r2SCAN run on Ni replacing Si at the Σ5 (310) symmetric tilt boundary about [001] in fluorite-structured CoSi2, one solute atom per 0.89 nm² (remark: not checked against measurements; the host has moments that may be an artifact; the fracture surfaces are metastable) finished: effect of solute on work of separation, per solute atom, Rice-Wang (positive = cohesion-enhancing, negative = embrittling), ground-state solute site on either fracture surface = -0.40 eV, ΔW_sep per unit area with the solute on its preferred fracture surface, at the most stable site = -0.07 J/m², FS segregation energy of the solute from a substitutional site in bulk CoSi2, minimum-energy site on either fracture surface (negative = bound) = -1.98 eV
r2SCAN run on Mo (bcc) sigma-5 (210)[001] symmetric tilt boundary containing Fe, one solute atom per 0.89 nm² (remark: only its sign was checked against measurements) finished: Rice-Wang change in work of separation per solute atom, solute left in its as-cleaved position (negative if embrittling) = -0.32 eV, change in work of separation per unit area (solute left in its as-cleaved position) = -0.06 J/m²
RPBE run on Mn at the [0001] Σ13 (31-40) symmetric tilt grain boundary in hcp Ru, one solute atom per 0.83 nm² (remark: only its sign in r2SCAN was checked against measurements; the host has moments that may be an artifact) finished: effect of solute on work of separation, per solute atom, Rice-Wang (positive = cohesion-enhancing, negative = embrittling), ground-state solute site on either fracture surface = -0.50 eV
PBEsol run on Ru at the Σ13 (320)[001] symmetric tilt grain boundary in fcc Cu, one solute atom per 0.69 nm² (remark: only its sign in r2SCAN was checked against measurements) finished: Rice-Wang change in work of separation per solute atom, solute left in its as-cleaved position (negative if embrittling) = 1.10 eV
PBEsol run on P substituting for Ni at the (111) twin boundary in MnP-type NiSi, one solute atom per 1.14 nm² (remark: not checked against measurements; the cut leaves faces that lie above the crystal's plain ones) finished: effect of solute on work of separation, per solute atom, Rice-Wang (positive = cohesion-enhancing, negative = embrittling), ground-state solute site on either fracture surface = -2.45 eV
RPBE run on interfacial Ge in the coincidence cell of Cu(111) on Ta-terminated trigonal Ta2N(0001), one solute atom per 0.72 nm², matched at 13:9 surface cells, rotated by 13.9°, Ta2N strained by -1.2% and -1.2% (remark: the same calculation in r2SCAN missed its lab check; an idealized interface, with no sites tried inside the Ta2N; the conductor would break within itself first) finished: Rice-Wang strengthening energy per solute atom (positive = strengthening, negative = embrittling), solute remaining on the Ta2N surface = -0.77 eV
r2SCAN run on P at the coincidence interface of Ir(111) with TiN(001), one solute atom per 1.02 nm², matched at 16:11 surface cells, rotated by 4.3°, TiN strained by 3.6% and 0.3% (remark: this method missed its lab check; an idealized interface, with no sites tried inside the TiN) finished: Rice-Wang strengthening energy per solute atom (positive = strengthening, negative = embrittling), solute remaining on the TiN surface = -0.03 eV, ΔW_sep/A, solute on the TiN fracture surface = 0.00 J/m²
r2SCAN run on Ru substituting for Co at the coincidence interface of Si-terminated CoSi2(111) with Ru(0001), one solute atom per 0.86 nm², matched at 7:13 surface cells, rotated by 5.2°, Ru strained by 2% and 2% (remark: this method missed its lab check; an idealized interface, with no sites tried inside the Ru; the conductor would break within itself first) finished: Rice-Wang strengthening energy per solute atom (positive = strengthening, negative = embrittling), solute remaining on the CoSi2 surface = 0.85 eV, ΔW_sep/A, solute on the CoSi2 fracture surface = 0.16 J/m²
RPBE run on Cu at the Σ3 (112)[1-10] symmetric tilt grain boundary in bcc Ta, one solute atom per 0.80 nm² (remark: only its sign in r2SCAN was checked against measurements) finished: effect of solute on work of separation, per solute atom, Rice-Wang (positive = cohesion-enhancing, negative = embrittling), ground-state solute site on either fracture surface = -1.35 eV
PBEsol run on Zr at the coincidence interface of Rh(111) with Ta-terminated WC-type TaN(0001), one solute atom per 1.00 nm², matched at 16:13 surface cells, rotated by 13.9°, TaN strained by 1.5% and 1.5% (remark: the same calculation in r2SCAN missed its lab check; an idealized interface, with no sites tried inside the TaN; the conductor would break within itself first) finished: Rice-Wang strengthening energy per solute atom (positive = strengthening, negative = embrittling), solute remaining on the TaN surface = 2.24 eV
PBEsol run on Ag segregant at the O-terminated Ir(111)/SiO2(0001) coincidence interface (SiO2 as α-quartz), one solute atom per 0.83 nm², matched at 13:4 surface cells, rotated by 13.9°, SiO2 strained by -0.4% and -0.4% (remark: the same calculation in r2SCAN missed its lab check; an idealized interface, with no sites tried inside the SiO2; the partner has distorted; the fracture surfaces are metastable; the bare oxygen-rich face may have a lower form) finished: Rice-Wang ΔW_sep per solute, solute retained on the cleaved Ir surface (< 0 embrittling) = 0.30 eV
RPBE run on interstitial H at the coincidence interface of NiAl(110) with N-terminated wurtzite AlN(000-1), one solute atom per 0.93 nm², matched at 8:11 surface cells, rotated by 12.4°, AlN strained by 3.7% and -2.7% (remark: the same calculation in r2SCAN missed its lab check; an idealized interface, with no sites tried inside the AlN; the conductor would break within itself first) finished: Rice-Wang strengthening energy per solute atom (positive = strengthening, negative = embrittling), solute remaining on the NiAl surface = -0.41 eV
PBEsol run on Ta at the coincidence-site interface formed by joining Mo(110) to Ti(0001), one solute atom per 1.05 nm², matched at 15:14 surface cells, rotated by 0.4°, Ti strained by 1.4% and -0.6% (remark: the same calculation in r2SCAN missed its lab check; an idealized interface, with no sites tried inside the Ti; the partner has distorted) finished: Rice-Wang ΔW_sep per solute, solute retained on the cleaved Mo surface (< 0 embrittling) = -0.12 eV
PBEsol run on Br-segregated Mo(001)/TiN(001) coincidence interface, one solute atom per 0.79 nm², matched at 8:9 surface cells, rotated by 45°, TiN strained by -0.7% and -0.7% (remark: the same calculation in r2SCAN missed its lab check; an idealized interface, with no sites tried inside the TiN) finished: Rice-Wang strengthening energy per solute atom (positive = strengthening, negative = embrittling), solute remaining on the TiN surface = -2.46 eV
PBEsol run on iron at the coincidence boundary joining the (110) planes of molybdenum and body-centred cubic tantalum, one solute atom per 0.63 nm², matched at 9:8 surface cells, rotated by 19.5°, Ta strained by 1.1% and 1.1% (remark: the same calculation in r2SCAN missed its lab check; an idealized interface, with no sites tried inside the Ta; an atom of the conductor has entered the other material) finished: Rice-Wang ΔW_sep per solute, solute retained on the cleaved Ta surface (< 0 embrittling) = -0.13 eV
RPBE run on Ti substituting for W at the coincidence interface of tetragonal WSi2(110) with N-terminated TiN(111), one solute atom per 0.71 nm², matched at 4:9 surface cells, rotated by 0.2°, TiN strained by 1.2% and 0.4% (remark: the same calculation in r2SCAN missed its lab check; an idealized interface, with no sites tried inside the TiN; the fracture surfaces are metastable) finished: Rice-Wang strengthening energy per solute atom (positive = strengthening, negative = embrittling), solute remaining on the TiN surface = -1.68 eV